When GaO₃Rh (#148) is calculated with HSE06, the theoretical band-gap energy is 3.35 eV.